Calculated properties

Crystal; System; Functional; Remark; ε(+2/+1) − E_VBM, In0.5Ga0.5As [eV]; ε(+1/0) − E_VBM, In0.5Ga0.5As [eV]
As substituting for Ga near the interface between Al2O3 and As-terminated In0.5Ga0.5As(001); 5.4 Å into the In0.5Ga0.5As from interface 2, the lower As-terminated (001) face of In0.5Ga0.5As against Al2O3, at a site bonded to 4 As; HISS; "one site in one model; the same calculation in HSE06 missed its lab check"; 0.17; 0.45